With LAK ΔSCF on r2SCAN geometries, we obtain for an In atom (with a share of the trapped electrons; neighbours O at 2.18, 2.24 and 2.33 Å; nearest metal Zn at 3.04 Å; 1.95 Å from the defect) at an O vacancy holding one H (charge -1; as H on metal; the missing O was bonded to 3 In; nearest metals In at 1.9 Å, In at 2.2 Å, In at 2.2 Å, Zn at 3.5 Å and Zn at 3.5 Å) in amorphous In-Ga-Zn oxide (In:Ga:Zn = 3:1:2) (remark: not checked against measurements; a learned potential made the glass; it may ionize in a larger cell; metals trap two of the electrons, and in HSE06 such forms are almost never as stable as charge +1; includes a lasting rearrangement of the glass; without the cell's charged background, about 0.2 eV higher per unit of positive charge) an In 3d XPS binding energy shift vs. the mean over In atoms in the defect-free film of -0.80 eV.
Calculations on a Ga atom (bonded to 4 O; 3.77 Å from the defect) at an O vacancy (charge 0; the missing O was bonded to 1 Ga and 3 Zn; nearest metals Zn at 1.5 Å, Ga at 1.7 Å, Zn at 2.2 Å, Zn at 2.2 Å and Zn at 3.3 Å) in a-GaZnO (Ga:Zn = 1:2) with LAK on r2SCAN geometries (remark: such values missed their lab check; a learned potential made the glass) yield a ⁷¹Ga QCC (C_Q) of 17.1 MHz.
With rev-vdW-DF2, we obtain for the step HCOOH* → HCO* + OH* on the (110) surface of molybdenum precovered with 2.3 (Cp) per nm² (supercell area of 1.75 nm²) (remark: this method missed its lab check on clean surfaces' barriers; the clean surface's cell may differ in width) an E_TS(covered) − E_TS(clean), both relative to the gas phase of -0.04 eV.
Calculations on an O atom (bonded to 1 Ga and 2 Zn at 1.80 to 1.95 Å) (the 3rd highest in coupling of 3 such) in a-GaZnO (Ga:Zn = 1:1) (defect-free, melt-quenched sample 6) with DFT (r2SCAN) (remark: such values missed their lab check; a learned potential made the glass) yield a nuclear quadrupole coupling constant C_Q of ¹⁷O of 4.19 MHz and an EFG asymmetry parameter η of 0.58.
Calculations on an ordered monolayer of the silanetriol C12H25F3O3Si (O-H* + R-Si(OH)3 → O-Si(OH)2R* + H2O, R = 12,12,12-trifluorododecyl) on (0001) face of beta-Si3N4 covered with 6.0 OH and 6.0 NH per nm² (4 × 10¹⁴ molecules/cm², 2 per cell) with BEEF-vdW on rev-vdW-DF2 geometries (remark: this kind of calculation missed its lab check; such changes were mostly too negative; the silanes aren't cross-linked) yield a ΔΦ (vacuum level shift, no band bending) of 0.70 eV.
With HSE06-D3(BJ)//r2SCAN+rVV10, we obtain for the reaction O-SiH2(NHtBu)* + H2O2 → O-SiH(NHtBu)(OH)* + H2O (oxidant's insertion; following O-H* + SiH2(NHtBu)2 → O-SiH2(NHtBu)* + tBuNH2; the grafted Si is bonded to one O of the surface) on α-cristobalite SiO2(101) with 4.9 single silanols per nm² (1.63 nm² cell) an energy of the slab's lowest unoccupied state relative to the vacuum level after reaction and removal of any gas-phase product of -1.04 eV.
With LC-ωPBE-D3(BJ)/SMD//B3LYP-D4 with no outer waters and a literature proton hydration energy, we obtain for the aqueous equilibrium [Mg(C4H5O6)(H2O)5]⁺ ⇌ [Mg(C4H4O6)(H2O)5] + H⁺ (ligand, in any protonation state: L-tartrate) (remark: the same calculation in ωB97M-V/SMD missed its lab check; the method's mean absolute error on like measurements is 4.1 log units) an acid dissociation constant (pKa) at 25 °C of 2.7.
With hybrid DFT (HSE06), we obtain for the F_C–Si_C complex in 4H-silicon carbide (most favourable atomic arrangement for each defect charge) (remark: not checked against measurements) a trace of the relaxation volume tensor for q = +3, E_F at the VBM of 20.6 Å3, a charge-state +3 relaxation volume, Fermi level pinned to the conduction band edge of 21.6 Å3, a dΔE_f/dε for (001) in-plane biaxial strain (positive in tension), q = +3, ε_F = 0 at the VBM of -603 meV/%, a strain derivative of the defect formation energy for uniaxial stress along [100] (tensile strain positive), charge state +3, E_F at the VBM, minimum over defect orientations of -290 meV/% and a max ∂E_form/∂ε for [100] uniaxial stress, tension positive, maximum taken over orientations, charge state q = +3, ε_F = VBM of -171 meV/%.
With LAK on r2SCAN geometries, we obtain for a Zn atom (bonded to 3 O; 2.86 Å from the defect) at interstitial H (charge -1; as H on metal; nearest metals Ga at 1.6 Å, Ga at 2.6 Å, Ga at 2.7 Å, Ga at 2.8 Å and Zn at 2.9 Å) in a-GaZnO (Ga:Zn = 5:1) (remark: such values missed their lab check; a learned potential made the glass; usually not the lowest form at this charge) an electric quadrupole interaction constant C_Q(⁶⁷Zn) of 53.0 MHz.
With r2SCAN on HSE06 geometries, we obtain for the Al_Hf–H_i complex in HfZrO4 (HZO) [Pc, monoclinic] (polar orthorhombic phase, Hf and Zr in alternate (001) planes, charge -1, spin 1/2, about C1 symmetry, nucleus: O with 2 Hf at 2.03 to 2.16 Å and 1 Zr at 2.12 Å, 3.52 Å from the atom with the most spin) (remark: this charge is never the stable one) a ¹⁷O quadrupole coupling constant of 1.57 MHz and a net unpaired spin inside the atomic Voronoi polyhedron of 0.045 electrons.
Calculations on Mn on Ga's site in β-Ga2O3 [C2/m] (octahedral Ga site, charge +1, 3 unpaired electrons, no free-carrier scattering, 1e20 defects/cm³, averaged over directions) with r2SCAN + T-matrix and Boltzmann transport (remark: this method missed its lab check on dopants that give free carriers; the defect's scattering is probably a little low; leaves out scattering by the defect's spin or reorientation) yield a κ_L (300 K, defect IFC perturbation only) of 17.9 W/m·K.
Calculations on the second transition state in the aqueous oxidation of the Si-H bond of SiH2(CH3)-H (a cluster model of hydrogen-rich SiC or SiCO) by HO2⁻ (3 further explicit waters, etchant at 1 mol/L, multistep oxidation; at this point: H-O forms, Si-H breaks, O-O breaks and H transfer) with ωB97M-V/SMD//B3LYP-D4 yield a Wiberg bond index of the Si–H bond to the leaving group of 0.53, an IAO charge on the central Si atom of 0.99 e and an IAO-derived partial atomic charge on the H being displaced of -0.21 e.